Computed values

With rev-vdW-DF2, we obtain for Rh(PF3)3 adsorbed on Rh(111) (remark: a bond is so stretched that an adsorbate may be little more than its pieces; some starts fell apart, so it may be short-lived) a nearest-neighbor distance from adsorbate Rh to surface Rh of 2.46 Å, a d(P_ads–Rh_surf), shortest of 2.16 Å, a longest Rh-P bond length in the adsorbate of 2.39 Å and a longest F-P bond length in the adsorbate of 1.65 Å.